Relaxed structures from a DFT study of Ni(iPr-amd)2 adsorbed on Al/Ni-terminated NiAl(110) precovered with 4.9 C2H5 per nm²

They can include metastable forms and reference structures, such as a clean host or a free molecule. Learned potentials proposed many of the starting structures, and made any amorphous part.

A slab (Al56C32H74N4Ni57), relaxed in rev-vdW-DF2 with the first 56 atoms held:
223
Lattice="14.112 0 0 -4.704 11.6418 0 0 0 27.5" pbc="T T F"
Ni 0 0 6
Ni 7.056 0 6
Al 4.704 0.832 6
Al 11.76 0.832 6
Ni 2.352 1.663 6
Ni 9.408 1.663 6
Al 0 2.495 6
Al 7.056 2.495 6
Ni 4.704 3.326 6
Ni 11.76 3.326 6
Al 2.352 4.158 6
Al 9.408 4.158 6
Ni 0 4.989 6
Ni 7.056 4.989 6
Al -2.352 5.821 6
Al 4.704 5.821 6
Ni 2.352 6.652 6
Ni 9.408 6.652 6
Al 0 7.484 6
Al 7.056 7.484 6
Ni -2.352 8.316 6
Ni 4.704 8.316 6
Al 2.352 9.147 6
Al 9.408 9.147 6
Ni 0 9.979 6
Ni 7.056 9.979 6
Al -2.352 10.81 6
Al 4.704 10.81 6
Ni 3.528 0 8.037
Ni 10.584 0 8.037
Al 1.176 0.832 8.037
Al 8.232 0.832 8.037
Ni 5.88 1.663 8.037
Ni 12.936 1.663 8.037
Al 3.528 2.495 8.037
Al 10.584 2.495 8.037
Ni 1.176 3.326 8.037
Ni 8.232 3.326 8.037
Al -1.176 4.158 8.037
Al 5.88 4.158 8.037
Ni 3.528 4.989 8.037
Ni 10.584 4.989 8.037
Al 1.176 5.821 8.037
Al 8.232 5.821 8.037
Ni -1.176 6.652 8.037
Ni 5.88 6.652 8.037
Al 3.528 7.484 8.037
Al 10.584 7.484 8.037
Ni 1.176 8.316 8.037
Ni 8.232 8.316 8.037
Al -1.176 9.147 8.037
Al 5.88 9.147 8.037
Ni -3.528 9.979 8.037
Ni 3.528 9.979 8.037
Al 1.176 10.81 8.037
Al 8.232 10.81 8.037
Ni 9.425 1.695 10.007
Al 2.368 4.136 10.022
Ni -0.014 4.978 9.996
Al -2.339 5.801 10.015
Al 4.714 5.778 9.997
Ni 2.367 6.647 10.015
Ni -2.309 8.316 10.038
Al -2.336 10.771 10.019
Al 4.732 10.818 10.017
Ni -4.676 11.595 10.031
Al 4.706 0.792 10.134
Al 11.809 0.82 10.059
Ni 2.398 1.649 10.138
Al -0.005 2.461 10.053
Al 7.075 2.498 10.1
Ni 4.694 3.255 10.123
Ni 11.791 3.285 10.065
Al 9.409 4.13 10.102
Ni 7.097 4.976 10.102
Ni 9.406 6.602 10.066
Al 0.037 7.476 10.082
Al 7.077 7.464 10.101
Ni 4.734 8.308 10.107
Al 2.352 9.119 10.057
Al 9.411 9.103 10.067
Ni 7.032 9.927 10.104
Ni 2.333 11.636 10.064
Ni 0.041 9.95 10.186
Ni 10.628 0.01 11.926
Ni 1.185 3.365 11.896
Ni 3.534 4.981 11.914
Ni 10.669 4.962 11.945
Ni 5.77 6.57 11.913
Ni 3.574 9.989 11.864
Al 8.33 0.817 12.044
Ni 5.939 1.658 12.037
Ni -1.165 6.598 11.953
Ni -3.532 9.936 11.99
Ni -1.336 11.56 11.989
Al 1.098 0.86 12.076
Al 10.622 2.472 12.132
Al 5.876 4.143 12.126
Al -1.145 4.163 12.149
Al 1.176 5.778 12.079
Al 10.658 7.425 12.057
Ni 1.262 8.28 12.126
Ni 8.29 8.286 12.054
Al 8.243 10.762 12.074
Ni 12.986 1.645 12.161
Ni 8.27 3.306 12.241
Al 3.492 7.42 12.163
Al -1.137 9.055 12.185
Al 8.297 5.789 12.258
Al 1.249 10.807 12.25
Al 5.864 9.145 12.375
Al 3.501 2.504 12.453
C -1.951 10.189 13.811
H 5.771 1.362 13.92
H 7.953 8.084 13.885
C 5.925 0.243 14.035
C -0.3 1.17 14.033
C 8.186 6.98 13.976
C 2.125 7.899 14.038
H -3.057 10.183 13.981
H -1.676 11.265 13.954
H 0.771 0.876 14.195
C 8.184 3.345 14.283
H 3.22 7.825 14.251
H 13.278 0.275 14.393
H 7.239 6.605 14.401
H 1.905 8.912 14.406
C 5.555 9.205 14.403
C 3.261 2.471 14.499
H 4.516 9.55 14.55
H 0.274 11.594 14.514
H 8.068 0.275 14.588
H 7.364 2.667 14.56
H 7.852 4.35 14.598
H 10.262 7.304 14.622
H 2.192 2.7 14.657
H -0.033 3.245 14.708
H 1.757 5.821 14.656
H 9.798 1.954 14.829
H 5.596 8.171 14.785
H 3.423 1.451 14.888
H 10.274 3.664 14.867
H 3.945 4.503 14.914
C 1.451 6.847 14.929
H 0.355 6.889 14.853
H -0.216 9.336 14.89
H 6.368 11.172 14.88
C 7.081 0.036 15.023
C -0.57 2.329 15.002
H 12.47 2.573 15.033
C 9.324 6.857 14.997
H -1.681 8.347 14.982
C -1.313 9.386 14.971
H 7.561 9.863 14.997
C 9.441 2.971 15.07
H 5.192 3.271 15.168
H 9.556 5.807 15.232
C 6.502 10.117 15.181
C 4.111 3.475 15.277
H 2.437 10.629 15.354
H 6.963 0.661 15.927
H 9.075 7.378 15.938
H -1.56 9.846 15.942
H -0.251 2.067 16.029
H 1.734 6.992 15.989
H 9.247 2.992 16.162
H 9.35 10.335 16.182
H 5.603 5.433 16.285
H 6.345 10.039 16.27
H 3.886 3.46 16.359
H 6.405 7.027 16.397
H -3.441 11.494 16.506
C 6.025 6.174 16.977
C -4.105 10.744 16.964
H 7.788 4.986 17.105
H 4.338 8.45 17.295
H -3.492 9.916 17.344
H 4.135 10.207 17.424
H 13.284 0.542 17.63
H 10.826 0.563 17.57
H 10.808 5.312 17.572
H 5.212 6.538 17.619
H -1.876 7.818 17.587
C 7.148 5.557 17.807
C 4.05 9.261 17.979
C 9.186 11.38 18.088
H 9.463 4.377 18.276
H 2.993 9.122 18.258
H 5.978 3.809 18.368
C 10.105 5.254 18.417
N 7.972 6.603 18.411
C 9.294 6.516 18.515
C 10.982 0.31 18.633
H 1.337 1.138 18.691
C -1.835 7.637 18.672
N 9.775 7.759 18.663
Ni 8.042 8.518 18.674
N 8.273 10.412 18.689
H -1.671 6.564 18.837
C 6.952 10.613 18.757
C 6.599 4.579 18.852
N 6.352 9.437 18.909
H 9.998 0.305 19.119
C 0.677 0.384 19.148
H 11.593 1.104 19.083
H -0.961 8.171 19.077
C 4.941 9.276 19.23
H 10.695 5.1 19.332
H -3.09 9.243 19.294
H 7.411 4.078 19.398
C -3.113 8.144 19.357
H 5.979 5.112 19.588
H 5.048 7.131 19.574
H -3.397 11.271 19.642
H 4.635 10.149 19.84
H 0.073 0.874 19.925
C 4.74 8.04 20.105
H 3.683 7.934 20.39
C 10.957 7.785 20.847
H 10.945 6.695 20.997
H 5.346 8.115 21.019
H 10.052 8.204 21.311
H -2.275 8.188 21.371

A slab (Al56C32H74N4Ni57), relaxed in rev-vdW-DF2 with the first 56 atoms held:
223
Lattice="14.112 0 0 -4.704 11.6418 0 0 0 27.5" pbc="T T F"
Ni 0 0 6
Ni 7.056 0 6
Al 4.704 0.832 6
Al 11.76 0.832 6
Ni 2.352 1.663 6
Ni 9.408 1.663 6
Al 0 2.495 6
Al 7.056 2.495 6
Ni 4.704 3.326 6
Ni 11.76 3.326 6
Al 2.352 4.158 6
Al 9.408 4.158 6
Ni 0 4.989 6
Ni 7.056 4.989 6
Al -2.352 5.821 6
Al 4.704 5.821 6
Ni 2.352 6.652 6
Ni 9.408 6.652 6
Al 0 7.484 6
Al 7.056 7.484 6
Ni -2.352 8.316 6
Ni 4.704 8.316 6
Al 2.352 9.147 6
Al 9.408 9.147 6
Ni 0 9.979 6
Ni 7.056 9.979 6
Al -2.352 10.81 6
Al 4.704 10.81 6
Ni 3.528 0 8.037
Ni 10.584 0 8.037
Al 1.176 0.832 8.037
Al 8.232 0.832 8.037
Ni 5.88 1.663 8.037
Ni 12.936 1.663 8.037
Al 3.528 2.495 8.037
Al 10.584 2.495 8.037
Ni 1.176 3.326 8.037
Ni 8.232 3.326 8.037
Al -1.176 4.158 8.037
Al 5.88 4.158 8.037
Ni 3.528 4.989 8.037
Ni 10.584 4.989 8.037
Al 1.176 5.821 8.037
Al 8.232 5.821 8.037
Ni -1.176 6.652 8.037
Ni 5.88 6.652 8.037
Al 3.528 7.484 8.037
Al 10.584 7.484 8.037
Ni 1.176 8.316 8.037
Ni 8.232 8.316 8.037
Al -1.176 9.147 8.037
Al 5.88 9.147 8.037
Ni -3.528 9.979 8.037
Ni 3.528 9.979 8.037
Al 1.176 10.81 8.037
Al 8.232 10.81 8.037
Ni 9.425 1.692 10.005
Al 2.366 4.141 10.021
Ni -0.015 4.979 9.999
Al -2.341 5.805 10.014
Al 4.712 5.781 9.997
Ni 2.362 6.651 10.014
Ni -2.313 8.32 10.043
Al -2.338 10.774 10.026
Al 4.731 10.819 10.012
Ni -4.675 11.596 10.04
Al 4.704 0.796 10.127
Al 11.809 0.819 10.06
Ni 2.396 1.654 10.134
Al -0.003 2.463 10.054
Al 7.072 2.498 10.09
Ni 4.687 3.261 10.121
Ni 11.795 3.288 10.063
Al 9.412 4.132 10.096
Ni 7.099 4.977 10.104
Ni 9.401 6.606 10.071
Al 0.03 7.478 10.08
Al 7.075 7.466 10.105
Ni 4.734 8.311 10.105
Al 2.349 9.122 10.054
Al 9.408 9.105 10.07
Ni 7.028 9.928 10.101
Ni 2.33 11.635 10.064
Ni 0.036 9.952 10.19
Ni 1.191 3.372 11.898
Ni 3.53 4.989 11.915
Ni 10.671 4.963 11.94
Ni 5.762 6.574 11.915
Ni 3.582 9.992 11.86
Ni 5.915 11.64 11.926
Al 8.328 0.813 12.041
Ni 5.937 1.658 12.021
Ni -1.17 6.601 11.954
Ni -3.541 9.941 11.997
Ni -1.326 11.587 11.987
Al 1.101 0.872 12.086
Al 10.623 2.465 12.119
Al 5.874 4.143 12.116
Al 1.175 5.783 12.082
Al 10.653 7.426 12.062
Ni 1.247 8.287 12.111
Ni 8.29 8.285 12.057
Al 8.233 10.762 12.082
Ni 12.985 1.648 12.152
Ni 8.271 3.297 12.204
Al -1.143 4.166 12.152
Al 3.482 7.43 12.16
Al -1.145 9.066 12.198
Al 8.294 5.781 12.268
Al 1.25 10.804 12.253
Al 5.857 9.146 12.411
Al 3.5 2.519 12.479
C -1.982 10.181 13.821
H 5.789 1.318 13.926
H 7.955 8.026 13.907
H -3.098 10.203 13.939
C -0.287 1.174 14.024
C 8.151 6.918 14.011
C 2.063 7.943 14.026
H -1.691 11.253 13.964
C 5.942 0.203 14.054
H 0.785 0.879 14.189
C 8.256 3.303 14.242
H 3.153 7.857 14.254
H 13.288 0.28 14.383
H 7.187 6.567 14.422
H 1.847 8.961 14.383
C 5.575 9.13 14.447
C 3.393 2.518 14.538
H 7.495 2.571 14.544
H 0.292 11.555 14.538
H 8.087 0.252 14.602
H 7.867 4.281 14.573
H 4.541 9.479 14.612
H 0.024 3.233 14.72
H 10.364 3.717 14.694
H 1.7 5.88 14.69
H 10.212 7.221 14.709
H 9.942 1.992 14.772
H 2.354 2.817 14.769
H 0.269 6.925 14.781
H 5.616 8.086 14.802
H 3.512 1.484 14.91
C 1.361 6.909 14.911
C 7.102 0.008 15.041
C -0.557 2.336 14.987
H 12.49 2.613 14.985
C 9.563 3.011 14.974
H 5.424 3.241 14.966
H 4.188 4.508 14.975
H -1.76 8.332 14.995
C -1.429 9.382 15.026
H -0.329 9.371 15.044
H 7.595 9.781 15.01
H 6.392 11.083 14.993
C 9.267 6.765 15.052
C 4.378 3.455 15.243
C 6.54 10.015 15.234
H 9.493 5.712 15.27
H 2.468 10.604 15.378
H 6.98 0.638 15.941
H -0.304 2.059 16.031
H 1.585 7.094 15.977
H 8.993 7.259 16.003
H -1.779 9.821 15.978
H 9.432 3.088 16.068
H -1.946 4.949 16.172
H 4.322 3.376 16.344
H 6.414 9.897 16.323
H -4.098 11.41 16.329
H 9.615 9.719 16.737
H 2.232 3.742 16.992
H 0.763 4.728 17.012
H -2.408 6.469 16.984
C 9.483 10.768 17.048
H 8.415 11.022 16.99
C -2.007 5.456 17.147
H 4.767 11.221 17.356
C 1.703 4.53 17.544
H 2.319 5.442 17.516
H -0.99 5.556 17.544
H 10.197 4.692 17.636
H 2.968 1.193 17.718
H 8.672 1.873 17.91
C 11.199 4.683 18.104
N 11.607 3.285 18.213
N 11.404 1.136 18.373
C 10.734 2.298 18.395
H -2.997 10.894 18.415
C 4.871 11.037 18.435
C -4.096 10.999 18.463
Ni 13.063 2.054 18.609
C 9.254 2.461 18.632
H 8.943 3.508 18.557
H 4.788 9.953 18.602
H 6.968 10.774 18.601
C 2.726 1.404 18.773
N 0.307 0.713 18.919
C 1.25 1.663 18.927
N 0.667 2.856 19.037
C 1.433 4.093 18.985
H 4.03 11.513 18.958
C 6.238 11.519 18.952
H 3.323 2.268 19.082
H 9.859 8.942 19.14
H 3.039 0.537 19.37
H -0.18 5.501 19.386
H 10.814 6.423 19.366
H 2.411 3.893 19.462
C 11.074 5.358 19.475
C 9.533 9.944 19.462
H 8.994 2.104 19.639
H 8.439 9.93 19.551
C 0.777 5.19 19.819
H 1.43 6.074 19.864
H -2.096 5.285 20.035
H 10.293 4.873 20.08
H 9.95 10.141 20.46
C 6.293 11.532 20.484
H 11.997 0.19 20.827
H 0.591 4.837 20.843
H 10.264 0.599 20.9
H 6.067 10.534 20.892

A slab (Al56C32H74N4Ni57), relaxed in rev-vdW-DF2 with the first 56 atoms held:
223
Lattice="14.112 0 0 -4.704 11.6418 0 0 0 27.5" pbc="T T F"
Ni 0 0 6
Ni 7.056 0 6
Al 4.704 0.832 6
Al 11.76 0.832 6
Ni 2.352 1.663 6
Ni 9.408 1.663 6
Al 0 2.495 6
Al 7.056 2.495 6
Ni 4.704 3.326 6
Ni 11.76 3.326 6
Al 2.352 4.158 6
Al 9.408 4.158 6
Ni 0 4.989 6
Ni 7.056 4.989 6
Al -2.352 5.821 6
Al 4.704 5.821 6
Ni 2.352 6.652 6
Ni 9.408 6.652 6
Al 0 7.484 6
Al 7.056 7.484 6
Ni -2.352 8.316 6
Ni 4.704 8.316 6
Al 2.352 9.147 6
Al 9.408 9.147 6
Ni 0 9.979 6
Ni 7.056 9.979 6
Al -2.352 10.81 6
Al 4.704 10.81 6
Ni 3.528 0 8.037
Ni 10.584 0 8.037
Al 1.176 0.832 8.037
Al 8.232 0.832 8.037
Ni 5.88 1.663 8.037
Ni 12.936 1.663 8.037
Al 3.528 2.495 8.037
Al 10.584 2.495 8.037
Ni 1.176 3.326 8.037
Ni 8.232 3.326 8.037
Al -1.176 4.158 8.037
Al 5.88 4.158 8.037
Ni 3.528 4.989 8.037
Ni 10.584 4.989 8.037
Al 1.176 5.821 8.037
Al 8.232 5.821 8.037
Ni -1.176 6.652 8.037
Ni 5.88 6.652 8.037
Al 3.528 7.484 8.037
Al 10.584 7.484 8.037
Ni 1.176 8.316 8.037
Ni 8.232 8.316 8.037
Al -1.176 9.147 8.037
Al 5.88 9.147 8.037
Ni -3.528 9.979 8.037
Ni 3.528 9.979 8.037
Al 1.176 10.81 8.037
Al 8.232 10.81 8.037
Ni 9.425 1.694 10.009
Al 2.365 4.136 10.027
Ni -0.019 4.976 9.997
Al -2.34 5.796 10.017
Al 4.718 5.785 9.996
Ni 2.369 6.652 10.016
Ni -2.307 8.311 10.036
Al -2.334 10.769 10.016
Al 4.733 10.822 10.012
Ni -4.68 11.582 10.029
Al 4.708 0.795 10.13
Al 11.806 0.817 10.061
Ni 2.399 1.652 10.127
Al -0.008 2.459 10.055
Al 7.074 2.499 10.101
Ni 4.696 3.262 10.124
Ni 11.792 3.284 10.066
Al 9.41 4.129 10.105
Ni 7.099 4.979 10.102
Ni 9.402 6.598 10.069
Al 0.037 7.475 10.082
Al 7.079 7.466 10.103
Ni 4.74 8.316 10.109
Al 2.357 9.124 10.055
Al 9.408 9.096 10.064
Ni 7.028 9.924 10.104
Ni 2.335 11.638 10.066
Ni 0.043 9.949 10.184
Ni 1.172 3.357 11.902
Ni 3.542 4.997 11.906
Ni 10.671 4.956 11.948
Ni 5.777 6.585 11.918
Ni 3.589 10.001 11.864
Ni 5.915 11.638 11.931
Al 1.105 0.853 12.05
Ni 5.933 1.661 12.041
Ni -1.165 6.591 11.952
Ni -3.53 9.919 11.972
Ni -1.327 11.564 11.98
Al 8.33 0.818 12.053
Al 10.623 2.465 12.134
Al 5.878 4.15 12.123
Al 1.176 5.778 12.073
Al 10.659 7.419 12.052
Ni 1.265 8.294 12.113
Ni 8.286 8.289 12.061
Al 8.238 10.76 12.078
Ni 12.981 1.607 12.154
Ni 8.264 3.304 12.238
Al -1.143 4.147 12.17
Al 3.497 7.436 12.162
Al -1.133 9.054 12.189
Al 8.299 5.789 12.271
Al 1.248 10.812 12.252
Al 3.496 2.499 12.423
Al 5.863 9.153 12.455
C -1.97 10.194 13.798
H 5.762 1.374 13.926
H 7.998 8.082 13.899
H -3.083 10.19 13.929
H -1.702 11.274 13.934
C 5.907 0.253 14.037
C -0.291 0.95 13.988
C 8.201 6.972 13.998
C 2.131 7.908 14.013
H 0.812 0.825 14.159
H 3.225 7.824 14.236
C 8.145 3.361 14.279
H 8.737 11.598 14.291
H 7.246 6.624 14.427
H 1.911 8.913 14.404
C 3.188 2.553 14.46
H 1.713 5.814 14.531
C 5.593 9.169 14.499
H 0.25 11.611 14.511
H 8.051 0.233 14.586
H 2.103 2.728 14.59
H 7.321 2.688 14.556
H 7.813 4.367 14.583
H 10.285 7.249 14.642
H 4.548 9.504 14.628
H 3.787 4.641 14.708
H -0.334 2.971 14.828
H 10.246 3.651 14.843
H 0.348 6.912 14.804
H 3.406 1.567 14.911
H 9.723 1.955 14.879
C 1.444 6.836 14.862
H 5.643 8.132 14.879
H 6.441 11.134 14.922
C 7.059 0.03 15.028
C -0.758 1.976 15.025
H 12.259 2.078 15.019
C 9.337 6.824 15.017
H -1.703 8.365 14.994
C -1.38 9.418 14.999
H -0.279 9.416 14.987
C 9.395 2.99 15.077
H 5.062 3.481 15.104
C 3.973 3.655 15.169
H 7.577 9.796 15.198
H 9.546 5.772 15.259
C 6.519 10.096 15.289
H 2.384 10.625 15.371
H 6.962 0.671 15.921
H 1.75 6.904 15.922
H -0.453 1.668 16.044
H 5.78 5.632 15.997
H 9.099 7.352 15.96
H -1.705 9.869 15.954
H 9.203 3.067 16.167
H 3.718 3.739 16.241
H 0.531 4.598 16.307
H 6.284 10.11 16.37
H -1.197 4.657 16.75
H 7.364 5.78 16.815
C 6.283 5.651 16.975
H 4.072 9.173 16.954
C -0.173 4.822 17.121
H 5.729 2.594 17.333
H 5.813 7.711 17.258
H 0.045 8.171 17.257
H 4.503 1.315 17.45
H -0.061 5.883 17.375
H 6.118 4.675 17.45
H 1.747 1.252 17.741
C 5.724 6.774 17.841
C 5.276 1.859 18.014
H -0.057 2.888 17.999
C 3.742 8.995 17.992
H 0.881 9.543 18.016
N 4.308 6.553 18.105
C 3.425 7.537 18.174
C 0.316 8.621 18.222
H 2.87 9.626 18.181
H 6.056 1.14 18.312
C 0.108 3.93 18.33
N 2.211 6.988 18.363
Ni 2.966 5.253 18.578
H -0.612 8.909 18.741
H 4.559 9.312 18.657
C 1.877 1.56 18.792
N 1.494 4.049 18.775
C 2.315 2.999 18.856
H 7.581 7.126 18.927
N 3.57 3.433 18.953
H 12.204 4.066 19.147
C 6.514 6.961 19.142
C 1.105 7.622 19.084
H 2.624 0.894 19.24
H 0.92 1.411 19.309
C 4.687 2.546 19.255
H 0.415 6.793 19.303
H 6.272 4.025 19.428
C -0.867 4.2 19.482
H 6.139 7.826 19.709
H 6.421 6.076 19.786
H 4.298 1.748 19.918
H -0.757 5.226 19.86
C 5.766 3.276 20.05
H -0.679 3.513 20.32
H 2.178 9.09 20.313
H 6.526 2.565 20.405
C 1.523 8.214 20.435
H 5.328 3.788 20.919
H 2.062 7.462 21.028
H 0.638 8.535 21.006

A slab (Al56C32H74N4Ni57), relaxed in rev-vdW-DF2 with the first 56 atoms held:
223
Lattice="14.112 0 0 -4.704 11.6418 0 0 0 27.5" pbc="T T F"
Ni 0 0 6
Ni 7.056 0 6
Al 4.704 0.832 6
Al 11.76 0.832 6
Ni 2.352 1.663 6
Ni 9.408 1.663 6
Al 0 2.495 6
Al 7.056 2.495 6
Ni 4.704 3.326 6
Ni 11.76 3.326 6
Al 2.352 4.158 6
Al 9.408 4.158 6
Ni 0 4.989 6
Ni 7.056 4.989 6
Al -2.352 5.821 6
Al 4.704 5.821 6
Ni 2.352 6.652 6
Ni 9.408 6.652 6
Al 0 7.484 6
Al 7.056 7.484 6
Ni -2.352 8.316 6
Ni 4.704 8.316 6
Al 2.352 9.147 6
Al 9.408 9.147 6
Ni 0 9.979 6
Ni 7.056 9.979 6
Al -2.352 10.81 6
Al 4.704 10.81 6
Ni 3.528 0 8.037
Ni 10.584 0 8.037
Al 1.176 0.832 8.037
Al 8.232 0.832 8.037
Ni 5.88 1.663 8.037
Ni 12.936 1.663 8.037
Al 3.528 2.495 8.037
Al 10.584 2.495 8.037
Ni 1.176 3.326 8.037
Ni 8.232 3.326 8.037
Al -1.176 4.158 8.037
Al 5.88 4.158 8.037
Ni 3.528 4.989 8.037
Ni 10.584 4.989 8.037
Al 1.176 5.821 8.037
Al 8.232 5.821 8.037
Ni -1.176 6.652 8.037
Ni 5.88 6.652 8.037
Al 3.528 7.484 8.037
Al 10.584 7.484 8.037
Ni 1.176 8.316 8.037
Ni 8.232 8.316 8.037
Al -1.176 9.147 8.037
Al 5.88 9.147 8.037
Ni -3.528 9.979 8.037
Ni 3.528 9.979 8.037
Al 1.176 10.81 8.037
Al 8.232 10.81 8.037
Ni 9.433 1.61 10.045
Al 7.069 2.466 10.013
Al 2.367 4.118 10.049
Al 9.427 4.102 10.011
Ni 7.079 4.959 10.046
Ni 2.393 6.649 10.011
Al 9.45 9.117 10.027
Ni -4.685 11.611 9.995
Ni 2.36 11.598 10.019
Al 4.712 0.775 10.075
Al 11.78 0.81 10.087
Ni 2.423 1.625 10.11
Al 0.037 2.449 10.119
Ni 4.689 3.29 10.058
Ni 0.007 4.925 10.118
Al -2.317 5.768 10.084
Al 4.768 5.815 10.065
Ni 9.421 6.629 10.079
Al 0.04 7.435 10.099
Al 7.08 7.438 10.094
Ni -2.336 8.253 10.082
Ni 4.77 8.295 10.128
Al 2.372 9.092 10.081
Ni 0.061 9.918 10.066
Ni 7.055 9.921 10.094
Al -2.293 10.766 10.074
Al 4.721 10.773 10.053
Ni 11.831 3.285 10.151
Ni 5.919 1.664 11.93
Ni 8.24 3.272 11.942
Ni 10.493 4.905 11.933
Ni 3.602 4.982 11.922
Al 1.222 0.718 12.026
Ni 1.28 3.275 12.042
Al 1.28 5.789 12.044
Ni 8.277 8.364 11.969
Ni -3.477 9.934 11.987
Ni 3.501 9.942 11.973
Al 8.268 10.839 12.026
Ni 5.839 11.615 12.024
Al 8.192 0.834 12.101
Al 10.565 2.457 12.144
Al 5.899 4.088 12.113
Ni -1.14 6.586 12.056
Al 3.605 7.41 12.126
Al -1.114 9.062 12.069
Ni 12.959 1.586 12.168
Al 8.229 5.717 12.167
Ni 6.006 6.599 12.187
Al 10.607 7.401 12.162
Ni 1.268 8.248 12.25
Al 5.915 9.111 12.233
Al 1.223 10.775 12.151
Ni -1.037 11.521 12.155
Al 3.58 2.439 12.271
Al -1.113 4.089 12.29
C 9.847 8.436 13.841
H 1.4 3.105 13.934
H -1.363 6.351 13.916
H 8.731 8.519 13.92
C 5.398 10.266 13.915
H 5.582 11.384 13.882
C 2.448 2.689 14.025
C -1.268 5.225 14.032
H 10.184 9.492 13.978
C 13.177 0.941 14.119
C 6.989 6.324 14.055
H 4.309 10.215 14.128
C -0.368 11.439 14.115
H 8.069 6.053 14.202
C 1.282 8.163 14.29
H 0.674 11.11 14.34
H 8.424 11.487 14.316
H 4.368 0.856 14.419
H 2.285 1.661 14.396
H 11.844 4.966 14.42
H 6.978 7.365 14.402
H 0.085 1.207 14.452
H 0.377 7.609 14.58
H 1.126 9.2 14.626
H 3.328 4.55 14.741
H 0.812 5.272 14.742
H 2.776 6.59 14.677
H 11.126 1.324 14.823
H 6.25 4.375 14.758
H -1.298 9.572 14.81
H 3.38 8.237 14.927
C 12.164 1.618 15.046
H 12.201 2.713 14.965
C 6.214 5.443 15.036
H 10.094 6.561 14.984
C 2.49 7.593 15.034
H 7.241 9.653 14.97
C -1.297 10.65 15.044
H -2.34 10.994 14.956
H 6.952 1.584 15.13
C 3.163 3.522 15.094
C -0.191 4.978 15.094
H 5.156 5.737 15.074
C 10.336 7.632 15.065
C 6.157 9.742 15.149
H 8.661 1.092 15.246
H -2.683 7.705 15.174
H 4.155 3.103 15.329
H -0.127 3.912 15.366
H 5.787 8.745 15.439
C 7.78 1.4 15.832
H 2.586 3.568 16.036
H -0.389 5.549 16.021
H 9.88 8.015 15.996
H 6.013 10.405 16.018
H 12.345 1.351 16.103
H 6.632 5.524 16.058
H 2.283 7.494 16.116
H -0.988 10.754 16.103
H 9.669 3.645 16.19
H 8.023 2.35 16.326
H 2.379 11.08 16.253
H 11.207 4.421 16.625
H 8.575 11.031 16.671
C 7.403 0.323 16.843
C 10.161 4.283 16.939
H 9.669 5.268 16.936
H 5.365 1.054 17.068
H 2.225 9.391 17.408
N 3.862 11.559 17.627
C 6.211 0.755 17.707
H -0.491 3.125 17.746
H 9.773 10.168 17.669
C 8.778 10.641 17.678
H 6.642 7.971 17.867
H 8.027 9.87 17.897
C 4.021 10.335 18.122
C 2.933 9.308 18.244
Ni 10.313 0.427 18.276
H 6.48 1.609 18.345
H 8.017 3.02 18.251
C 10.095 3.653 18.336
H 3.335 8.29 18.259
H 0.069 0.881 18.392
N 10.683 2.323 18.373
H 1.17 11.581 18.362
N 5.298 10.208 18.507
C 11.965 2.082 18.631
H 5.136 7.344 18.571
C 13.443 0.123 18.718
C -1.044 3.1 18.7
N 12.133 0.763 18.778
C 6.076 7.864 18.804
C 8.671 3.626 18.888
H -1.438 4.107 18.877
H 8.257 4.645 18.934
H 10.683 4.298 19.018
H 2.364 9.47 19.173
H -0.328 2.857 19.497
H 6.652 7.219 19.486
C 5.837 9.237 19.453
H 6.829 9.635 19.715
H 8.657 3.192 19.899
H -3.925 10.844 20.065
C 9.175 11.274 20.105
H 8.488 10.503 20.484
H 4.077 8.642 20.625
H 13.879 0.461 20.827
C 5.05 9.133 20.765
H 4.877 10.135 21.185
H 5.615 8.543 21.503
